First-principles data

GGA-PBEsol run on orthorhombic Ca6As2Cl3Br3 (Pmmm), ε_biax = -4.5% in the (001) plane, all other strains zero finished: effective mass of electrons = 0.32 m₀